[r2SCAN meta-GGA] orthorhombic AlCaCo2Si2 (space group Pmm2): ρ_calc = 4.42 g cm⁻³, energy relative to competing phases = 102 meV/atom, energy of cohesion = 4.52 eV per atom, DOS at the Fermi level = 0.43 per eV per atom
[r2SCAN meta-GGA] cubic Mn6NbV (space group Pm-3), non-spin-polarized: ρ_calc = 8.20 g cm⁻³, energy of cohesion = 3.37 eV per atom, DOS at the Fermi level = 1.107 per eV per atom
[r2SCAN meta-GGA] trigonal Br2CSc2 (space group P-3m1): ρ_calc = 4.21 g cm⁻³, energy relative to competing phases = -58 meV/atom, energy of cohesion = 5.17 eV per atom
[r2SCAN meta-GGA] Si6B7P7H36 (space group R3m): ρ_calc = 0.92 g cm⁻³, energy relative to competing phases = 31 meV/atom, energy of cohesion = 3.30 eV per atom
[r2SCAN+rVV10] orthorhombic MnTe3Y (space group Pnma): ρ_calc = 6.58 g cm⁻³, energy relative to competing phases = 80 meV/atom, energy of cohesion = 4.06 eV per atom, DOS at the Fermi level = 0.24 per eV per atom
[r2SCAN meta-GGA] hexagonal MoN2Zn (space group P-6m2): ρ_calc = 7.96 g cm⁻³, energy relative to competing phases = 103 meV/atom, energy of cohesion = 4.51 eV per atom
[r2SCAN+rVV10] β-O2Sb, non-spin-polarized: ρ_calc = 6.72 g cm⁻³, energy of cohesion = 4.40 eV per atom [experiment: O2Sb (cervantite, Pna21): density = 6.64 g/cm³; O2Sb (phase not stated): cohesive energy = 4.1853 eV per atom (0 K)]
[r2SCAN+U+rVV10] rhombohedral BiNi2O6Ti (space group R3): ρ_calc = 6.97 g cm⁻³, energy relative to competing phases = 88 meV/atom
[r2SCAN+U] Zn2Ti2O5 (space group C2/m): ρ_calc = 4.73 g cm⁻³, energy relative to competing phases = 53 meV/atom, DOS at the Fermi level = 0.04 per eV per atom
[r2SCAN meta-GGA] Ga2N (space group P2221): ρ_calc = 6.01 g cm⁻³, energy relative to competing phases = 35 meV/atom, energy of cohesion = 3.89 eV per atom, DOS at the Fermi level = 0.08 per eV per atom
[r2SCAN meta-GGA] Sr3WTe5 (space group P2/m): ρ_calc = 5.80 g cm⁻³, energy relative to competing phases = 34 meV/atom, energy of cohesion = 4.11 eV per atom, DOS at the Fermi level = 0.07 per eV per atom
[r2SCAN+U+rVV10] orthorhombic AsFeO6Y (space group Pna2_1): ρ_calc = 5.52 g cm⁻³, energy relative to competing phases = 172 meV/atom